Simulation summary

Q: What does PBEsol give for a neutral antimony-on-arsenic antisite (Sb_As) (site 1 of 4) in InGa₆As₄Sb₃ (space group P1) (28-site supercell, all Δμ = 0 relative to the elemental phases)?
A: The formation energy is 0.39 eV.

Q: What does r2SCAN+rVV10 give for a neutral silicon-on-molybdenum antisite (Si_Mo) in MoNi₂Si₂ (space group P4/mbm) (periodic cell with 30 atoms)?
A: The density of states within about 0.4 eV of the Fermi level is 0.269 states/eV per atom.

Task: estimate the r2SCAN result for NbMoWPt2Si6 (space group Cm).
Answer: density 9.721 g/cm³, mean distance to the nearest neighbour 2.501 Å, lattice constant a 8.848 Å, lattice constant b 3.323 Å, lattice constant c 11.15 Å and β of the conventional cell 103.9 °

Q: What does PBEsol give for a (101) film of Ca₅Ag₄Zn (around 7 Å thick, {510} surface in the parent cubic setting, substitutional Cu on the outermost Ag sites)?
A: The work function is 3.22 eV.

Q: What does HSE06 give for HgS (space group Pmmn)?
A: The lattice constant a is 4.214 Å, the lattice constant b is 13.16 Å, the lattice constant c is 6.185 Å, the density is 6.757 g/cm³, the mean distance to the nearest neighbour is 2.534 Å and the shortest distance between two atoms is 2.518 Å.
Experimentally, HgS (cinnabar, P3121) has a density of 8.1 g/cm³.

Q: What does PET-OMat-S (machine-learned potential) give for niobium-site cobalt (Co_Nb) in NbS (space group P3m1) (substituted fraction x = 1/18)?
A: The substitution energy is 1.10 eV.

Task: estimate the HSE06 result for Cu substituting for Ni in NiTa2O6 (space group P42/mnm) (1 in 4) (remark: doubtful: the moment doesn't fit the electron count, so bands are partly filled on this k-mesh).
Answer: theoretical widest gap near the Fermi level 2.519 eV, theoretical gap between filled and empty levels 0.000 eV, net spin moment of the cell 6 μB and largest spin moment on one atom 1.756 μB

Task: estimate the GAM result for gold-site silver (Ag_Au) (site 1 of 3) in Ba₂Au₄Sn₃Sb (space group C222) (substituted fraction x = 1/12) (remark: doubtful: it includes the strain energy of another functional's geometry).
Answer: substitution energy 0.47 eV